| compound | symmetry | system | theory | result |
|---|---|---|---|---|
| HfFeIrGa | F-43m | Pd substituting for Ir, 1 in 8 | PBEsol | density of states N(E) averaged over approximately EF ± 0.4 eV 0.406 states/eV per atom |
| TaMo4CN4 | #156 | - | PBEsol | E_f -0.63 eV/atom |